tetragonal Be4CsSb3 (P4/mmm)
functional: mBEEF
DOS within ~0.2 eV of EF: 0.045 states/eV per atom

NbAs (Pnma), on the lattice of MoAs
functional: GGA-PBEsol
DOS within ~0.2 eV of EF: 0.349 states/eV per atom

tetragonal Pt4S (P-421c)
functional: r²SCAN
DOS within ~0.2 eV of EF: 0.446 states/eV per atom

rhombohedral AlHf2N (R-3m)
functional: r²SCAN
DOS within ~0.2 eV of EF: 0.330 states/eV per atom
average Fermi velocity: 5.427 10⁵ m/s

Hf2Zr3N5 (I4/mmm)
functional: SCAN
DOS within ~0.2 eV of EF: 0.313 states/eV per atom

tetragonal InBaSiF (P4/nmm)
functional: r²SCAN
DOS within ~0.2 eV of EF: 0.100 states/eV per atom

Y3PdIn5 (P-62m), -0.75% uniaxial strain along [1-100]
functional: HSE
DOS within ~0.2 eV of EF: 0.244 states/eV per atom
ΔE vs. the undeformed cell: 0.430 meV per atom
uniaxial tensile stress (negative in compression): -0.816 GPa

cubic CoRhMnHf (F-43m)
functional: r²SCAN
DOS within ~0.2 eV of EF: 0.316 states/eV per atom
average Fermi velocity: 4.746 10⁵ m/s
spin polarization near EF: 67.50 %
G_Hill: 68.88 GPa
aggregate Young's modulus Y (VRH): 182.3 GPa
elastic modulus C11: 229.0 GPa

trigonal Al3Rh2Ru (P-3m1), in the RuNi2Al3 lattice
functional: rev-vdW-DF2
DOS within ~0.2 eV of EF: 0.179 states/eV per atom

Ti3Ru2In3 (P-62m)
functional: HSE
DOS within ~0.2 eV of EF: 0.556 states/eV per atom

La4CoPdN4 (Cmmm)
functional: r²SCAN
DOS within ~0.2 eV of EF: 0.244 states/eV per atom
spin polarization near EF: -25.97 %
maximum spin magnetic moment on a single atom: 1.666 μ_B

tetragonal BiAgLaF (P4/nmm)
functional: v2-sregTM
DOS within ~0.2 eV of EF: 0.032 states/eV per atom

Nb4W5Co (P4/mmm)
functional: optB88-vdW
DOS within ~0.2 eV of EF: 0.749 states/eV per atom
spin polarization near EF: -6.01 %
maximum spin magnetic moment on a single atom: 1.055 μ_B

rhombohedral Co2Fe2Si (R-3m)
functional: HSE03
DOS within ~0.2 eV of EF: 0.325 states/eV per atom
spin polarization near EF: -23.05 %
maximum spin magnetic moment on a single atom: 2.951 μ_B

MgSe2 (P-3m1)
functional: r2SCAN+D3(BJ)
remark: doubtful
DOS within ~0.2 eV of EF: 0.605 states/eV per atom

cubic MoNb2Al (Fm-3m)
functional: LDA
DOS within ~0.2 eV of EF: 1.044 states/eV per atom
average Fermi velocity: 3.204 10⁵ m/s
relative total energy (Immm phase taken as zero): 65.23 meV per atom

ZrRhPdAg (Pmmm)
functional: OFR2
DOS within ~0.2 eV of EF: 0.209 states/eV per atom
average Fermi velocity: 3.951 10⁵ m/s

orthorhombic ordered Sn0.5Si2.5C (Pmm2)
functional: GFN1-xTB (tight binding)
remark: doubtful: it relaxed to a cell whose proportions differ from the given one's by over 8%
DOS within ~0.2 eV of EF: 0.399 states/eV per atom

MoCo2Ti (I-4m2), at 10 GPa
functional: LDA
DOS within ~0.2 eV of EF: 1.042 states/eV per atom
average Fermi velocity: 2.599 10⁵ m/s

cubic VTa3C4 (Pm-3m), uniaxially strained by -0.8% along [001]
functional: TASK
DOS within ~0.2 eV of EF: 0.420 states/eV per atom

hexagonal CuSr (P63/mmc)
functional: LDA
DOS within ~0.2 eV of EF: 0.578 states/eV per atom

tetragonal V2SrCaO6 (I-42m), pressure: 4 GPa
functional: GGA-PBEsol
DOS within ~0.2 eV of EF: 0.317 states/eV per atom

MoReS4, sheet
functional: r2SCAN+SOC
DOS within ~0.2 eV of EF: 0.560 states/eV per atom

Ta2NbW2V4 (C2/m)
functional: BLYP
DOS within ~0.2 eV of EF: 1.300 states/eV per atom

rhombohedral YCaB2S6 (R-3), pressure: 1.5 GPa
functional: r²SCAN
DOS within ~0.2 eV of EF: 0.696 states/eV per atom

trigonal Ti3STe5 (P3m1)
functional: LDA
DOS within ~0.2 eV of EF: 0.465 states/eV per atom

HgPbSe (P3m1), on the lattice of HgSnSe
functional: OFR2
DOS within ~0.2 eV of EF: 0.159 states/eV per atom
average Fermi velocity: 6.739 10⁵ m/s

monoclinic Pd5CoC2 (C2)
functional: r2SCAN+rVV10
DOS within ~0.2 eV of EF: 0.490 states/eV per atom

MgYCu2 (P63/mmc), at 5 GPa
functional: MGGAC
DOS within ~0.2 eV of EF: 0.698 states/eV per atom

orthorhombic CoMoTaTi (Imm2)
functional: SOGGA11
DOS within ~0.2 eV of EF: 1.184 states/eV per atom
average Fermi velocity: 2.608 10⁵ m/s
spin polarization near EF: 3.15 %
maximum spin magnetic moment on a single atom: 0.179 μ_B

TaPt7 (C2/m)
functional: HSE
DOS within ~0.2 eV of EF: 0.436 states/eV per atom

Au3AgPb4 (R3m)
functional: LAK
DOS within ~0.2 eV of EF: 0.460 states/eV per atom